First-principles data

| Formula | Space group | Case | Method | Result | experiment |
|---|---|---|---|---|---|
| cubic Li$_{3}$Sb | Fm$\bar{3}$m | - | DFT-PBEsol | calculated largest gap near E$_{F}$ 0.712 eV; calculated highest occupied to lowest unoccupied eigenvalue gap 0.712 eV | band gap = 1.25 eV (β) |
| (010) monoclinic AlB$_{3}$N$_{3}$P surface | Cm | thickness t = 5.6 Å | DFT-PBEsol | calculated min. direct gap 1.666 eV | - |